| Formula | System | Method | Result |
|---|---|---|---|
| the transition state of the gas-phase ligand exchange Ru(acac)2(CO)2 + AlCl3 → Ru(acac)Cl(CO)2 + Al(acac)Cl2 | singlet path, step 2 of 2; acac: acetylacetonate | ωB97X-D3(BJ) | imag. freq. (abs. value) 32 1/cm; Σq_Hirshfeld (atoms of reactant 1) 0.37 e |
| transition state for the gas-phase abstraction reaction Si(OCH3)4 + OH → Si(OCH2)(OCH3)3 + H2O | doublet-state reaction | ωB97X-D3(BJ) | imag. freq. (abs. value) 829 1/cm; Σq_Hirshfeld (atoms of reactant 1) 0.14 e; net spin population on the first reactant fragment 0.35 |
| the transition state of the gas-phase protolysis HfI4 + PH3 → Hf(PH2)I3 + HI | singlet path | ωB97X-D3(BJ) | imag. freq. (abs. value) 501 1/cm; length of the additional I-P bond between the two reactants 3.21 angstrom; I-P Mayer bond order (extra bond between the reactants) 0.13; Σq_Hirshfeld (atoms of reactant 1) 0.05 e |
| transition structure for CoH3(PF3)3 formation from CoH(PF3)3 and H2 by gas-phase oxidative addition | singlet channel, step 2 out of 2 | ωB97X-D3(BJ) | imag. freq. (abs. value) 580 1/cm; Σq_Hirshfeld (atoms of reactant 1) 0.02 e |
| transition state of the gas-phase abstraction Rh(MeCp)(chd) + O → Rh(cyclo[CH2CHCHCHCHCH])(MeCp) + OH | triplet path; chd: 1,3-cyclohexadiene | ωB97X-D3(BJ) | imag. freq. (abs. value) 1789 1/cm; length of the additional Rh-O bond between the two reactants 1.87 angstrom; Rh-O Mayer bond order (extra bond between the reactants) 0.97; Σq_Hirshfeld (atoms of reactant 1) 0.35 e; net spin population on the first reactant fragment 1.32 |
| gas-phase insertion transition state [Sn(CH3)4···SiF2]‡ leading to Sn(SiF2CH3)(CH3)3 | reaction path with spin multiplicity 1 | ωB97X-D3(BJ) | imag. freq. (abs. value) 324 1/cm; Σq_Hirshfeld (atoms of reactant 1) 0.20 e |
| the transition state of the gas-phase protolysis MoOCl2I2 + HI → MoOClI3 + HCl | singlet path | ωB97X-D3(BJ) | imag. freq. (abs. value) 341 1/cm; Σq_Hirshfeld (atoms of reactant 1) -0.11 e |
| the transition state of the gas-phase ligand exchange WBr5 + GeH4 → WHBr4 + GeH3Br | doublet path | ωB97X-D3(BJ) | imag. freq. (abs. value) 172 1/cm; length of the additional W-Ge bond between the two reactants 3.24 angstrom; W-Ge Mayer bond order (extra bond between the reactants) 0.16; Σq_Hirshfeld (atoms of reactant 1) -0.12 e; net spin population on the first reactant fragment 1.00 |